Q: What does PBEsol give for K2O6ICl (Pm) (remark: doubtful: the cell and its end members may not have kept one structure)?
A: The alloy formation enthalpy from the P21/m parent compounds KO₃Cl and KO₃I is 4.297 meV/atom.